Calculated properties

r²SCAN run on SiGe in P4122, neutral Si-on-Ge antisite, 64-atom cell, Si-rich finished: formation enthalpy = 0.02 eV
TM run on tetragonal LaTi2Rh2 in No. 139, (100) slab, thickness t = 8.5 Å finished: E_vac − EF = 3.67 eV